First-principles data

Calculations on Sn on Zn's site with added H near the interface of amorphous Al2O3 on ZnO(11-20) (z = 2.3 Å into ZnO, with z = 0 at interface 1) with r2SCAN (remark: one site in one model; a metastable level in HSE06; the same calculation in HSE06 missed its lab check) yield an energy of the +2/+1 transition level relative to the valence-band edge of ZnO of 0.83 eV. With HSE06 (relaxed in HSE06), we obtain for interstitial O in amorphous In-Zn oxide (In:Zn = 2:1) (at a site where it rests at charge 0 as a peroxide ion, with O bonded to In at 2.11 Å, In at 2.23 Å, and O bonded to Zn at 1.97 Å, In at 2.20 Å) (remark: a learned potential made the glass; not checked against measurements, and a related check on crystals missed; one site in one model; includes a lasting rearrangement of the glass) a correlation energy U including structural relaxation of -0.52 eV. Calculations on one In atom on free-standing pristine monolayer 1H-WSe<sub>2</sub>, at 2% biaxial tension (in its adsorbed configuration) with r²SCAN+rVV10 (remark: this method missed its lab check) yield a magnitude of z relative to the sheet midplane of 3.82 Å. Calculations on Pd at the Σ11 (332)[1-10] symmetric tilt grain boundary in bcc Mo (substituting on the most open Mo site, one solute atom per 0.93 nm²) with r2SCAN (remark: this method missed its lab check) yield an impurity segregation energy with respect to the substitutional position in bulk Mo (negative = attractive) of -0.81 eV. With rev-vdW-DF2, we obtain for the reaction Ni(tmeda)(C2H5)Cl* → Ni(tmeda)Cl* + C2H5* on Al-terminated NiAl(100) (tmeda: tetramethylethylenediamine) (remark: this method puts whole depositions too far uphill; a bond is so stretched that an adsorbate may be little more than its pieces; a pose with a barely broken bond is lower) a reaction energy with each species adsorbed separately of -2.61 eV. Calculations on the jump of one host Si atom into a neighboring Si vacancy in Ti5Si3 in P63/mcm (3.97 Å jump with fractional vector 0.39, 0.61, 0) with RPBE + a wind-force scattering model (remark: the same calculation in r2SCAN missed its lab check; may be far off, as the crystal has few carriers; not relaxed in its magnetic state; another atom leaves its site on the way; its sign is often wrong in transition metals) yield an electromigration wind-force coefficient K, Z*<sub>wind</sub> × ρ, with j parallel to the jump vector (negative = force in the direction of electron flow) of 288 uOhm cm. Calculations on a Zn atom (bonded to 4 O; 2.81 Å from the defect) at an O vacancy (charge +2; the missing O was bonded to 3 In and 1 Zn; nearest metals In at 2.1 Å, In at 2.4 Å, In at 2.7 Å, Zn at 2.8 Å and Zn at 3.4 Å) in amorphous mixed oxide of indium, gallium and zinc in the atomic proportions 2:1:3 with LAK on r²SCAN geometries (remark: such values missed their lab check; a learned potential made the glass; includes a lasting rearrangement of the glass) yield a zinc-67 quadrupolar coupling C_Q of 20.3 MHz. Calculations on an O atom (neighbours Zn at 1.90 Å (which has 4 O), Zn at 1.93 Å (4 O), Zn at 1.98 Å (4 O), Zn at 2.08 Å (4 O)) in amorphous Ga-Zn-O with Ga:Zn = 1:2 (defect-free, quenched sample 7, rearranged to a lower-energy structure, broadened by 1 eV, energy axis aligned to the experimental ZnO peak) with LAK with a full core hole on r²SCAN geometries (remark: not checked against measurements; a learned potential made the glass) yield an O K-edge XANES peak height (absolute cross section, peak 1 of 4) of 0.91 Mb, a maximum cross-section σ<sub>max</sub> of O K-edge absorption peak 2 of 4 of 0.84 Mb, an oxygen K-edge X-ray absorption cross section at peak 3 of 4 of 0.55 Mb and an O K-edge absorption cross section at the 4th of 4 peaks of 0.44 Mb.